First-principles data

Q: What does r2SCAN give for TaCo$_3$ (I4/mmm)?
A: The magnetic moment is 0.65 μB/atom.

Task: estimate the HSE06 result for ScAm$_2$TaO$_7$ (Imma).
Answer: computed min. direct gap 2.59 eV

Q: What does r²SCAN with spin–orbit coupling give for Zn$_2$TeSe (I-42d)?
A: The r²SCAN bandgap including SOC is 1.62 eV.
Experiment gives ZnSe0.5Te0.5 (alloy, F-43m) a band gap of 2.12 eV.

Q: What does r²SCAN+rVV10 give for C$_8$H$_6$N$_2$O$_2$ (P-1)?
A: The modulus of rigidity (G) is 6.4 GPa, the Young's modulus (Y) is 17.0 GPa, the Poisson's ratio σ is 0.32, the ρ is 1.56 g/cc, the bulk modulus B is 13.5 GPa and the universal elastic anisotropy (A$_U$) is 7.7.